DFT results

Formula  Symmetry  System  Functional  Result
NaP2  C2/m  evaluated at temperature T = 300 K  r2SCAN meta-GGA  median vg (heat carriers, lowest-κ direction) 1.6 km s⁻¹; median relaxation time of heat-carrying phonons along the lowest-κ direction 4.0 ps
Ga2SeS2  Imm2  at 300 K  r2SCAN meta-GGA  median heat-carrier speed in the most thermally conductive direction 2.0 km s⁻¹; median lifetime of heat-carrying phonons along the direction of highest thermal conductivity 17 ps
La3ONS2  C2/m  evaluated at temperature T = 600 K  r2SCAN meta-GGA  median heat-carrier speed in the most thermally conductive direction 1.9 km s⁻¹; median lifetime of heat-carrying phonons along the direction of highest thermal conductivity 7.7 ps
SrRuO3 (monostrontium ruthenate)  C2/m  evaluated at temperature T = 300 K  r2SCAN meta-GGA  median vg (heat carriers, lowest-κ direction) 2.4 km s⁻¹; median relaxation time of heat-carrying phonons along the lowest-κ direction 21 ps
Al2Cs2Sb2O7  P-3m1  evaluated at temperature T = 600 K  r2SCAN meta-GGA  median heat-carrier speed in the most thermally conductive direction 1.9 km s⁻¹; median lifetime of heat-carrying phonons along the direction of highest thermal conductivity 4.7 ps
AcLaO2Te  I4mm  evaluated at temperature T = 600 K  r2SCAN meta-GGA  median vg (heat carriers, lowest-κ direction) 1.6 km s⁻¹; median relaxation time of heat-carrying phonons along the lowest-κ direction 12 ps
Y2SrS4  Pnma  evaluated at temperature T = 600 K  r2SCAN meta-GGA  median heat-carrier speed in the most thermally conductive direction 2.0 km s⁻¹; median lifetime of heat-carrying phonons along the direction of highest thermal conductivity 2.4 ps
Ni4MgO8  R-3m  evaluated at temperature T = 600 K  r2SCAN+U  median heat-carrier speed in the most thermally conductive direction 3.4 km s⁻¹; median lifetime of heat-carrying phonons along the direction of highest thermal conductivity 7.0 ps